First-principles data

Experimentally, undoped CrSi2 (C40, P6222) has a band gap of 0.35 eV (single crystal). At the B1WC level, Mn on the Si site in C40 chromium disilicide (No. 180) (1 in every 18 substituted) (remark: doubtful: the moment doesn't fit the electron count, so bands are partly filled on this k-mesh) shows a theoretical width of the largest electronic gap close to E$_F$ of 0.237 eV, a theoretical E$_{LUMO}$ − E$_{HOMO}$ of 0.000 eV, a net μ$_{spin}$ per cell of 3.75 μB and a maximum local spin moment of 3.530 μB.